| Crystal | Symmetry | Case | Method | Remark | Result | observed |
|---|---|---|---|---|---|---|
| 1L MoS2 on a Pb(100) electrode | - | - | r2SCAN+rVV10 | - | work of separation without relaxation 0.386 J/m2; interfacial separation d_int 3.21 Å; contact work function 3.97 eV; vacuum level shift on adding the 2D layer 0.590 eV | - |
| In0.5Ga0.5As/In0.3125Al0.25Ga0.4375As on In0.25Al0.75As(001) | - | - | HSE06 + spin-orbit coupling | - | conduction band offset E_c(In0.3125Al0.25Ga0.4375As) − E_c(In0.5Ga0.5As) 0.314 eV; valence band offset E_v(In0.5Ga0.5As) − E_v(In0.3125Al0.25Ga0.4375As) 0.179 eV; theoretical band gap E_g of In0.5Ga0.5As 0.727 eV; theoretical band gap E_g of In0.3125Al0.25Ga0.4375As 1.22 eV | - |
| Fm-3m Cu(100)/Pnma CaTiO3(010) junction | - | - | r2SCAN+rVV10 | - | shortest distance across the interface 2.04 Å; interface dipole 0.477 eV | - |
| LaNiC2 | Amm2 | partner: MgO(001), face: (0 0 1) | DFT (r2SCAN) | - | work of adhesion to MgO(001) (r2SCAN) 0.41 J/m2; W_ad/W_coh on MgO(001) (r2SCAN) 0.12 | - |
| P-4m2 InGaP2(100) [zincblende (110)]/P6_3/mmc WSe2(0001) junction, lattice match 2 | - | - | r2SCAN+rVV10 | - | work of separation per unit area 0.287 J/m2; shortest distance across the interface 3.37 Å; interface dipole 0.155 eV | - |
| Fm-3m LiCl(100)/P4/nmm Ba2OTe(001) junction | - | - | r2SCAN+rVV10 | - | work of separation per unit area 0.363 J/m2; shortest distance across the interface 2.87 Å; interface dipole 0.710 eV | - |
| Fm-3m Ag(110) on Pm-3m BaZrO3(100), fit 2 | - | - | r2SCAN+rVV10 | this method failed a lab check: work of separation | work of separation per unit area 1.07 J/m2 | - |
| YPaC2 | I41/amd | - | DFT (r2SCAN) | - | formation energy -0.6 eV atom⁻¹ | - |
| P-6m2 MoC(10-10)/Fm-3m MgO(100) junction | - | - | r2SCAN+rVV10 | - | shortest distance across the interface 2.31 Å; interface dipole 1.33 eV | - |
| P6_3/mmc InGaO3(0001) with a Pbcn MgTe2O5(110) overlayer | - | - | r2SCAN+rVV10 with HSE06 band edges | - | valence band offset E_v(MgTe2O5) − E_v(InGaO3) 1.78 eV; conduction band offset E_c(MgTe2O5) − E_c(InGaO3) 1.75 eV | - |
| P-6m2 GaSe(0001) on Fm-3m MgSe(100) | - | - | r2SCAN+rVV10 with HSE06 band edges | - | valence band offset E_v(GaSe) − E_v(MgSe) 0.0139 eV; conduction band offset E_c(GaSe) − E_c(MgSe) -0.742 eV | - |
| P63/mmc BN(0001) on F-43m BeTe(110) | - | - | r2SCAN+rVV10 | - | work of separation per unit area 0.235 J/m2; shortest distance across the interface 3.56 Å; interface dipole -0.125 eV | - |
| P6_3/mmc Na3As(0001)/Pm-3m SrZrO3(100) junction | - | - | r2SCAN+rVV10 | - | work of separation per unit area 1.22 J/m2; shortest distance across the interface 2.31 Å; interface dipole -0.558 eV | - |
| Im-3m Na(100)/P6_3mc BeO(10-10) junction | - | - | r2SCAN+rVV10 | this method failed a lab check: work of separation | work of separation per unit area 0.522 J/m2 | - |
| PdInSn | Fmmm | - | DFT (r2SCAN) | - | density 9.15 g/cm³; energy relative to the most stable decomposition products 70 meV per atom; cohesive energy per atom 3.62 eV atom⁻¹; DOS at the Fermi level 0.38 per eV per atom | - |
| Zn8TeSe2S5 | I-4 | - | DFT (r2SCAN) | - | net magnetic moment μ 0.0 μB/atom | - |
| P-3m1 SiTe2(0001) on Fm-3m NaH(100), fit 2 | - | - | r2SCAN+rVV10 | - | shortest distance across the interface 3.31 Å; interface dipole 0.700 eV | - |
| I4/mcm Cr5B3(101) on top of P4_32_12 ZnP2(001) | - | - | r2SCAN+rVV10 with HSE06 band edges | this method failed a lab check: a barrier's change between two metals on one substrate | Φ_Bn 0.943 eV; Φ_Bp 1.18 eV | - |
| GaN with an a-Al0.5Mg0.5O0.76N0.33 overlayer | - | - | r2SCAN with hybrid band edges | a learned potential made the glass | hole tunneling barrier 0.280 eV | - |
| zinc-blende gallium phosphide | - | - | DFT (r2SCAN) | - | density 4.13 g/cm³; energy relative to the most stable decomposition products -459 meV per atom; cohesive energy per atom 3.64 eV atom⁻¹ | density 4138 kg/m³ (zincblende, 298 K), cohesive energy 3.56 eV per atom (bulk 3D crystal) |
| Fm-3m Mg2Sn(110) with a F-43m ZnS(110) overlayer | - | - | r2SCAN+rVV10 with HSE06 band edges | - | valence band offset E_v(ZnS) − E_v(Mg2Sn) -1.70 eV; conduction band offset E_c(ZnS) − E_c(Mg2Sn) 1.67 eV | - |
| CaSnO3/LaScO3 interface, coherently strained to (001)-oriented LaScO3 | - | - | a dielectric-dependent hybrid + spin-orbit coupling | this method failed a lab check: barrier for electrons | conduction band offset E_c(LaScO3) − E_c(CaSnO3) 2.33 eV | - |
| HfTaNi2Al2 | Cmc2_1 | - | DFT (r2SCAN) | - | V/N 14 Å3/atom | - |
| ErPt2 Laves phase | - | - | r2SCAN+rVV10 | - | work of adhesion to Cu(001) (r2SCAN+rVV10) 3.52 J/m2 | - |